First-principles data

Crystal	Space group	Case	Functional	Work function φ [eV]
Hf2ZrNi	P4/mmm	(110) surface, 6.7 Å film	r2SCAN	3.84
(101)-oriented B₂Fe₃ surface	P4/mbm	thickness t = 5.0 Å	PBEsol	4.55
(100)-oriented Al₂MgZn₂ surface	I4/mmm	thickness t = 11.6 Å	HSEsol	4.36
Ti2NbCN2	I4mm	(110) surface, 6.4 Å film	HSE12+SOC	2.86
(110)-oriented ordered Pt₂Ge₀.₂Si₀.₈ surface	C2/m	thickness t = 10.7 Å	PBEsol	5.09
(0001)-oriented Ga₈Pt₆Si surface	R-3	thickness t = 10.5 Å	HSE06	4.11
(100)-oriented Ag₂In₂Sn surface	P4/mbm	thickness t = 8.2 Å	HSE06	4.17
ordered In₀.₅Ga₀.₅Bi	-	(110)-cut slab, about 13 Å thick, orientation given in the ordered crystal's axes, with phosphorus in place of the outermost bismuth	HSE06	4.24
(10-11)-oriented Ag₂Ti surface	P6/mmm	thickness t = 11.1 Å	r2SCAN	4.28
AuSc	-	(110)-cut slab, thickness ≈ 14 Å, Mn substituted for the outermost Sc	HSE06	4.01
(100)-oriented GeSc₅Te₄ surface	I4/m	thickness t = 13.7 Å	HSE06	3.08
(110)-oriented AgAu₄Nb surface	P4/mmm	thickness t = 6.1 Å	HSE06	4.46